When the gas-phase dissociative electron attachment e⁻ + SnH2(NMe3) → SnH(NMe3)⁻ (as loosely held pieces) + H is calculated with B2GP-PLYP-D3(BJ)//ωB97X-D3(BJ) (remark: not checked against measurements), the thermodynamic energy threshold E_thr at 0 K is 2.36 eV.

When the gas-phase dissociative ionization e⁻ + NEtMe2 → (CH3)2NCHCH3 + H⁺ + 2 e⁻ (parent molecule: ethyldimethylamine) is calculated with ωB97M-V//ωB97X-D3(BJ), the thermodynamic energy threshold E_thr at 0 K is 17.29 eV.

We ran PBE0-D3(BJ)//ωB97X-D3(BJ) on the gas-phase dissociative ionization e⁻ + SnPhCl3 → SnCl3⁺ + Ph + 2 e⁻ (remark: not checked against measurements) and found that its thermodynamic energy threshold E_thr at 0 K is 11.85 eV.

When Cl⁺ fragment ion production via e⁻ + ZnCl₂(NH₃) → ZnCl(NH₃) + Cl⁺ + 2e⁻ in the gas phase is calculated with r²SCAN-D4//ωB97X-D3(BJ) (remark: not checked against measurements), the thermodynamic energy threshold E_thr at 0 K is 17.64 eV.

We ran B2GP-PLYP-D3(BJ)//ωB97X-D3(BJ) on the gas-phase dissociative ionization e⁻ + Hf(NEtMe) → Hf⁺ + NEtMe + 2 e⁻ (remark: not checked against measurements; an atom's spin-orbit lowering may be too small) and found that its thermodynamic energy threshold E_thr at 0 K is 10.50 eV.

When the gas-phase dissociative ionization e⁻ + Fe(chd)(CO)2 → Fe(chd)(CO) + CO⁺ + 2 e⁻ (chd: 1,3-cyclohexadiene) is calculated with r²SCAN-D4//ωB97X-D3(BJ) (remark: not checked against measurements; the double hybrid and the other functionals disagree; a ground state's spin is unsure), the thermodynamic energy threshold E_thr at 0 K is 15.60 eV.

We ran PBE0-D3(BJ)//ωB97X-D3(BJ) on the gas-phase dissociative ionization e⁻ + InCl2(NEt2) → InCl2⁺ + NEt2 + 2 e⁻ (remark: not checked against measurements) and found that its thermodynamic energy threshold E_thr at 0 K is 10.35 eV.

We ran ωB97M-V//ωB97X-D3(BJ) on the gas-phase dissociative ionization e⁻ + NMe2Pr → nPr + NMe2⁺ + 2 e⁻ (parent molecule: N,N-dimethylpropylamine) (remark: a ground state's spin is unsure; the ion is taken intact, though it has a lower isomer) and found that its thermodynamic energy threshold E_thr at 0 K is 12.09 eV.

We ran CCSD(T)//ωB97X-D3(BJ) on the gas-phase ion-pair formation e⁻ + AlBr3(NCMe) → AlBr2(NCMe)⁺ + Br⁻ + e⁻ (NCMe: acetonitrile) (remark: not checked against measurements) and found that its thermodynamic energy threshold E_thr at 0 K is 6.93 eV.

When the gas-phase dissociative electron attachment e⁻ + Mo(NtBu)2Br2 → Mo(NtBu)2Br⁻ + Br is calculated with r²SCAN-D4//ωB97X-D3(BJ) (remark: not checked against measurements), the thermodynamic energy threshold E_thr at 0 K is 2.23 eV.

We ran CCSD(T)//ωB97X-D3(BJ) on the gas-phase dissociative ionization e⁻ + SiCl2Br → SiCl2⁺ + Br + 2 e⁻ (remark: not checked against measurements) and found that its thermodynamic energy threshold E_thr at 0 K is 11.69 eV.

When the gas-phase dissociative electron attachment e⁻ + Ta(NtBu)F3 → Ta(NtBu)F2 + F⁻ is calculated with ωB97M-V//ωB97X-D3(BJ) (remark: not checked against measurements), the thermodynamic energy threshold E_thr at 0 K is 3.14 eV.

When the gas-phase dissociative electron attachment e⁻ + AcOnBu → CH3C(O)OCH2 + nPr⁻ (parent molecule: butyl acetate) is calculated with B2GP-PLYP-D3(BJ)//ωB97X-D3(BJ) (remark: not checked against measurements; a structure keeps a stray imaginary mode), the thermodynamic energy threshold E_thr at 0 K is 3.80 eV.

We ran r²SCAN-D4//ωB97X-D3(BJ) on the gas-phase ion-pair formation e⁻ + GaH2Ph → GaH2⁺ + Ph⁻ + e⁻ (remark: not checked against measurements) and found that its thermodynamic energy threshold E_thr at 0 K is 9.76 eV.

We ran r²SCAN-D4//ωB97X-D3(BJ) on the Ru(CO)₂⁺ + N₂ + 2e⁻ channel in electron ionization of gas-phase Ru(CO)₂(N₂) (remark: not checked against measurements) and found that its thermodynamic energy threshold E_thr at 0 K is 8.60 eV.

We ran CCSD(T)//ωB97X-D3(BJ) on I⁺ fragment ion production via e⁻ + BBrI → BBr + I⁺ + 2e⁻ in the gas phase (remark: not checked against measurements) and found that its thermodynamic energy threshold E_thr at 0 K is 12.07 eV.

We ran PBE0-D3(BJ)//ωB97X-D3(BJ) on the gas-phase dissociative electron attachment e⁻ + VO(OMe) → V(OMe)⁻ + O (remark: not checked against measurements) and found that its thermodynamic energy threshold E_thr at 0 K is 5.64 eV.

We ran CCSD(T)//ωB97X-D3(BJ) on the reaction TiH₂F₂(g) + e⁻ → TiH₂F(g) + F⁻(g) (remark: not checked against measurements) and found that its thermodynamic energy threshold E_thr at 0 K is 2.85 eV.

When the gas-phase dissociative ionization e⁻ + SiH3(OtBu) → SiH3⁺ + OtBu + 2 e⁻ is calculated with CCSD(T)//ωB97X-D3(BJ) (remark: not checked against measurements), the thermodynamic energy threshold E_thr at 0 K is 12.89 eV.

When the gas-phase dissociative ionization e⁻ + ZrCp2Me2 → ZrCpMe2 + Cp⁺ + 2 e⁻ is calculated with ωB97M-V//ωB97X-D3(BJ) (remark: not checked against measurements), the thermodynamic energy threshold E_thr at 0 K is 12.67 eV.

We ran ωB97M-V//ωB97X-D3(BJ) on the gas-phase dissociative ionization e⁻ + SnCl4(OMe2) → SnCl3(OMe2)⁺ + Cl + 2 e⁻ (remark: not checked against measurements) and found that its thermodynamic energy threshold E_thr at 0 K is 10.38 eV.

When the ionizing electron–SiCl(NCO) collision producing SiCl + NCO⁺ + 2e in the gas phase is calculated with ωB97M-V//ωB97X-D3(BJ) (remark: not checked against measurements), the thermodynamic energy threshold E_thr at 0 K is 16.44 eV.

We ran r²SCAN-D4//ωB97X-D3(BJ) on TaF₅⁻ formation through loss of neutral PH₃ in DEA to gaseous TaF₅(PH₃) (remark: not checked against measurements) and found that its thermodynamic energy threshold E_thr at 0 K is -0.48 eV.

We ran PBE0-D3(BJ)//ωB97X-D3(BJ) on the gas-phase ion-pair formation e⁻ + TaCl4(NSi2H6) → TaCl4⁻ + NSi2H6⁺ (rearranged) + e⁻ (remark: not checked against measurements; a ground state's spin is unsure) and found that its thermodynamic energy threshold E_thr at 0 K is 7.91 eV.